At the r²SCAN+rVV10 level, CsCeCoSe$_3$ [Cmcm, orthorhombic] shows a zz component of the Cs electric-field-gradient tensor in its principal axis system of 4.72 ×10²¹ V/m², a Cs quadrupolar asymmetry parameter η$_Q$ of 0.98, a magnitude of e²qQ/h at the Cs site of 0.391 MHz, a highest pure quadrupole resonance frequency of cesium of 0.075 MHz, a zz component of the Co electric-field-gradient tensor in its principal axis system of 1.11 ×10²¹ V/m² and a Co quadrupolar asymmetry parameter η$_Q$ of 0.95.

According to r2SCAN, Zr3O3N2 [Cm] has a first-order pressure coefficient of the electronic gap of 4.4 meV/GPa, a calculated bandgap volume deformation potential α$_V$ of -0.83 eV and a B of 188 GPa.

At the r2SCAN level, MnFe$_5$ [Cm, monoclinic] shows a density of states at the Fermi level of 0.67 per eV per atom.

According to r2SCAN, plutonium (Pu) [P2$_1$/m, monoclinic] has a mean net atomic charge of Pu from Bader analysis of 0.00 e.

According to r2SCAN, CsLi$_2$(SH)$_3$ [P2$_1$/m, monoclinic] has a density of states effective mass for electrons of 1.3 mₑ, a conduction-band effective DOS at room temperature of 3.5e+19 per cm³, an energy offset of the second conduction band from the first of 0.20 eV, a m$_h$ of 4.3 mₑ, a m*$_{DOS}$,h of 6.5 mₑ and a hole effective density of states (Nv) at room temperature of 4.1e+20 per cm³.

According to HSE06, Rb$_2$FeGeF$_6$ [Immm, orthorhombic] has a calculated band gap E$_g$ of 4.0 eV.

At the r2SCAN level, Zr6Pd5Zn [P-1] shows a d$_{NN}$(Zr–Pd) of 2.72 angstrom and a d$_{NN}$(Zr–Zn) of 2.85 angstrom.

According to r²SCAN+rVV10, RbCeTiSe$_4$ [P2$_1$/m, monoclinic] has a magnetic moment of 0.1 μB per atom.